DFT results

Formula  Space group  Functional  Result
TiMo₃Fe₈  P3m1  r²SCAN  mean Bader atomic volume of titanium 10.1 Å^3; mean Bader atomic volume of molybdenum 16.3 Å^3; mean Bader atomic volume of iron 12.3 Å^3
ScZr₅Cu₆  Immm  r²SCAN  V/N 17.2 Å³ per atom
CeBiPuO₂  I4mm  HSE  calculated electronic band gap 0.00 eV
Na2HgSnSe4  I-4  r2SCAN+rVV10  n-type DOS effective mass 0.24 mₑ; CB effective density of states at room temperature 2.9e+18 per cm³; energy offset of the second conduction band from the first 1.67 eV; m_h 0.79 mₑ; m*_DOS,h 0.80 mₑ; N_v at room temperature 1.8e+19 per cm³
LuNiF₆  C2/m  r2SCAN+U  V/N 14.5 Å³ per atom
LiGa4VO8  C2/m  r2SCAN+U shifted to the HSE06 gap  RI at 589 nm (vibration direction 5° from a) 1.90; refractive index at 589 nm nearly normal to the ab plane 1.95; refractive index along the b axis at 589 nm 1.99
Sr₃LaMg₈  R3m  r²SCAN  bandwidth of hyperbolic dispersion 0.00 eV; avg. Im ε_inter for λ from 800 to 2500 nm 47
La2CoCuZn  P21/m  r²SCAN  per-atom electron population of the occupied La(5d) states 2.5; centroid of the occupied La 5d PDOS (E_F = 0) -1.93 eV; per-atom electron population of the occupied La(4f) states 0.2; centroid of the occupied La 4f PDOS (E_F = 0) -1.37 eV; per-atom electron population of the occupied Co(3d) states 8.0; centroid of the occupied Co 3d PDOS (E_F = 0) -1.48 eV